Calculated properties

Calculations on a (010) slab of Co2P2O7 (cobalt(II) pyrophosphate) (P21/c) (14.5 Å thick layer) with HISS (remark: not the ground state) yield a largest single-site spin moment (m_max) of 2.740 μB.
With GAM, we obtain for the (11-20) surface of Zn5SSe3Te (R3m) (6.0 Å film) (remark: doubtful: it includes the strain energy of another functional's geometry) a surface energy σ of 0.25 J/m2.